Simulation summary

r2SCAN0 gives Mg2SiO4 (Cmc21) a computed smallest valence-to-conduction band separation at the same k-point of 8.35 eV, a crystallographic density Dx of 3.93 g/cm³ and an energy above the lowest-energy combination of other phases of 205 meV atom⁻¹. In the lab, Mg2SiO4 (forsterite, Pnma) shows a band gap of 8.7 eV (300 K, normal-incidence specular reflectance) and a density of 3.21 g/cm³ (given as specific gravity).
r2SCAN+rVV10 predicts that Al2Te2Se (Cc) has an atomic volume of 30 Å^3/atom.
r²SCAN predicts that rhombohedral FeF3 (R-3c) (temperature: 300, grain: 20) has a τ_4ph⁻¹/τ_tot⁻¹ for heat-carrying modes (r2SCAN-BTE, T = 300 K) of 12.3 % and a phonon mean-free-path at a normalised accumulated thermal conductivity of 0.5 at 300 K (Peierls–Boltzmann equation, r²SCAN) of 9.1 nm.
r2SCAN+rVV10 gives In2GeS (P-4m2) a total magnetic moment per atom of 0.0 μ_B/atom.
HSEsol gives Sr2OTe (P4/nmm) an electronic contribution to the dielectric constant of 4.35, a min. optical phonon freq. (Γ point) of 25 1/cm and a frequency of the highest optical mode at the Γ point (LO–TO splitting included) of 386 1/cm.
Boltzmann equation in r2SCAN predicts that CaIrO3-type MgSiO3 has a Wigner coherence term as a fraction of the total lattice thermal conductivity at 300 K (r2SCAN, Boltzmann transport) of 4.05 %, a ratio of κL in the most conductive direction to that in the least conductive at 300 K (Boltzmann transport, r²SCAN) of 2.56, a r2SCAN BTE phonon thermal conductivity κph in the direction of poorest heat conduction at 300 K of 9.96 W/mK, a mean fractional phonon linewidth at T = 300 K from r²SCAN Boltzmann transport calculations of 1.72 % and a mean phonon thermal conductivity at 300 K calculated with the r2SCAN functional of 17.1 W/mK. Measurements on MgSiO3 (enstatite, Pbca) find a thermal conductivity of 4.47 W/(m K) (293 K).
an optimally tuned hybrid (PBE-based) gives monoclinic ScOF (P21/c) a computed difference between the minimum direct gap and the fundamental gap with the optimally tuned hybrid functional of 0.14 eV, a SR exact-exchange weight from optimal tuning of 26.9 % and a ⟨r²⟩ − ⟨r⟩² of the Wannier function used for tuning of 1.09 Å².
r2SCAN+rVV10 predicts that the (210) orthorhombic Ca2Si surface has a surface energy σ of 0.9 J m⁻².
r²SCAN gives MnGaAl (Amm2) a ΔHf of -0.2 eV atom⁻¹.
r²SCAN gives the (10-11) NaSc2S3 surface (P-3m1) an electron work function of 3.0 eV.
r2SCANh gives BaHgS2 (Pmc21) an electronic contribution to the dielectric constant of 5.62, a min. optical phonon freq. (Γ point) of 24 1/cm and a frequency of the highest optical mode at the Γ point (LO–TO splitting included) of 370 1/cm.
HSE06 gives Mg3Ti2O7 (Cmc21) an atomic volume of 10 Å^3/atom.